DFT results

| crystal | symmetry | case | theory | remark | result |
|---|---|---|---|---|---|
| Sn2S3Se | Cm, no. 8 | sheet, 1-layer-thick film | PBE+D3(BJ) | - | energy of cleavage 0.3 J m⁻² |
| In3P2Sb | Imm2, no. 44 | - | PET-OMat-S (machine-learned potential) | - | average volume per atom 29 Å^3/atom |
| CaAuAs | P63/mmc | La substituting for Ca, 12.5% La | DFT-LDA | - | calculated occupied-unoccupied gap 0.000 eV |
| ZnInSiN3 | Cc, no. 9 | - | r2SCAN+rVV10 | doubtful: it includes the strain energy of another functional's geometry | formation energy -0.7 eV atom⁻¹ |
| KRb2AsClF5 | I4mm, no. 107 | - | PBEsol+D3(BJ) | doubtful: it includes the strain energy of another functional's geometry | formation energy -2.4 eV atom⁻¹ |
| Nb2W2AsP3 | Fmm2, no. 42 | neutral vacant tungsten site, supercell of 24 atoms | GGA-PBEsol | - | DOS within ~0.4 eV of EF 0.328 states/eV per atom |
| In8SeS7 | Cm, no. 8 | - | PBEsol+D3 | - | average volume per atom 23 Å^3/atom |
| Hf4CN3 | Cmmm, no. 65 | - | rev-vdW-DF2 | doubtful | DOS within ~0.4 eV of EF 0.242 states/eV per atom |
| HfZr2N3 | P-3m1 | (10-10) surface, 8.3 Å film | optB88-vdW | - | E_vac − EF 4.0 eV |
| Nb4GaSe8 (001) surface | F-43m, no. 216 | thickness t = 15.5 Å | GGA-PBEsol | - | average nearest-neighbor distance ⟨dNN⟩ 2.483 Å; slab thickness between the outermost nuclei 13.37 Å; shortest interatomic contact 2.438 Å |
| ScCuTe2 | P3m1 | (11-20) surface, 4.2 Å film | r²SCAN | - | E_vac − E_VBM 5.3 eV |
| cubic TiSrO3 | Pm-3m, no. 221 | neutral vacant strontium site, supercell of 35 atoms | PBE+U | doubtful | net spin magnetic moment per cell 1.997 μB |